{"compound": "Y3Cu2Ga3", "space_group": "No. 63", "method": "r2SCAN", "V/N [Å³/atom]": 20.1}